{"compound": "the gas-phase dissociative ionization e⁻ + AlMeEt → AlMe + C2H5⁺ + 2 e⁻", "method": "CCSD(T)//ωB97X-D3(BJ)", "remark": "not checked against measurements", "reaction threshold energy from thermochemistry at 0 K [eV]": 9.68}
{"compound": "the gas-phase dissociative ionization e⁻ + TiOF → TiO + F⁺ + 2 e⁻", "method": "r2SCAN-D4//ωB97X-D3(BJ)", "remark": "not checked against measurements; an electronic state is unsure", "reaction threshold energy from thermochemistry at 0 K [eV]": 23.36}
{"compound": "gas-phase dissociative ionization e⁻ + Nb(NtBu)Cl → Nb(NtBu) + Cl⁺ + 2 e⁻", "method": "r2SCAN-D4//ωB97X-D3(BJ)", "remark": "not checked against measurements", "reaction threshold energy from thermochemistry at 0 K [eV]": 17.76}
{"compound": "gas-phase dissociative ionization e⁻ + Ga(OMe) → Ga⁺ + OCH3 + 2 e⁻", "method": "PBE0-D3(BJ)//ωB97X-D3(BJ)", "remark": "not checked against measurements", "reaction threshold energy from thermochemistry at 0 K [eV]": 9.93}
{"compound": "the gas-phase dissociative ionization e⁻ + SnMe3(SiCl3) → SnMe2(SiCl3) + CH3⁺ + 2 e⁻", "method": "ωB97M-V//ωB97X-D3(BJ)", "remark": "not checked against measurements", "reaction threshold energy from thermochemistry at 0 K [eV]": 12.66}
{"compound": "ion-pair production in the gas phase (e + PbF₂ → PbF⁺ + F⁻ + e)", "method": "r2SCAN-D4//ωB97X-D3(BJ)", "remark": "not checked against measurements", "reaction threshold energy from thermochemistry at 0 K [eV]": 8.80}
{"compound": "gas-phase dissociative ionization e⁻ + MeOCH2CH2OMe → CH3OCH2CH2⁺ (rearranged) + OCH3 + 2 e⁻", "system": "parent molecule: 1,2-dimethoxyethane", "method": "B2GP-PLYP-D3(BJ)//ωB97X-D3(BJ)", "remark": "this method's mean absolute error is over its lab check's limit", "reaction threshold energy from thermochemistry at 0 K [eV]": 9.42}
{"compound": "gas-phase dissociative electron attachment e⁻ + La(SMe)3 → La(SMe)2 + SMe⁻", "method": "ωB97M-V//ωB97X-D3(BJ)", "remark": "not checked against measurements", "reaction threshold energy from thermochemistry at 0 K [eV]": 2.11}
{"compound": "ion-pair production in the gas phase (e + AlCl₃(PH₃) → AlCl₂(PH₃)⁺ + Cl⁻ + e)", "method": "CCSD(T)//ωB97X-D3(BJ)", "remark": "not checked against measurements", "reaction threshold energy from thermochemistry at 0 K [eV]": 7.93}
{"compound": "gas-phase dissociative ionization e⁻ + AsHPh → AsPh + H⁺ + 2 e⁻", "method": "PBE0-D3(BJ)//ωB97X-D3(BJ)", "remark": "not checked against measurements", "reaction threshold energy from thermochemistry at 0 K [eV]": 16.47}
{"compound": "gas-phase dissociative electron attachment e⁻ + Mo(acac)2 → Mo(acac) + acac⁻", "system": "acac: acetylacetonato", "method": "B2GP-PLYP-D3(BJ)//ωB97X-D3(BJ)", "remark": "not checked against measurements; a ground state's spin is unsure", "reaction threshold energy from thermochemistry at 0 K [eV]": 2.95}
{"compound": "the gas-phase dissociative ionization e⁻ + SnCl4(OH2) → SnCl3(OH2) + Cl⁺ + 2 e⁻", "method": "PBE0-D3(BJ)//ωB97X-D3(BJ)", "remark": "not checked against measurements", "reaction threshold energy from thermochemistry at 0 K [eV]": 16.34}
{"compound": "ionizing collision of an electron with a free SiH₂ClI molecule producing SiHClI + H⁺ + 2e", "method": "r2SCAN-D4//ωB97X-D3(BJ)", "remark": "not checked against measurements", "reaction threshold energy from thermochemistry at 0 K [eV]": 17.17}
{"compound": "ionizing collision of an electron with a free TiBr₃ molecule producing TiBr₂ + Br⁺ + 2e", "method": "CCSD(T)//ωB97X-D3(BJ)", "remark": "not checked against measurements", "reaction threshold energy from thermochemistry at 0 K [eV]": 15.50}
{"compound": "electron-impact dissociative attachment of SiH₃(NH₂) gas forming SiH₂(NH₂) and H⁻", "method": "PBE0-D3(BJ)//ωB97X-D3(BJ)", "remark": "not checked against measurements", "reaction threshold energy from thermochemistry at 0 K [eV]": 3.05}
{"compound": "dissociative ionization of gas-phase SiHCl₂Br by electron impact to give SiCl₂Br⁺ + H + 2e⁻", "method": "PBE0-D3(BJ)//ωB97X-D3(BJ)", "remark": "not checked against measurements", "reaction threshold energy from thermochemistry at 0 K [eV]": 11.48}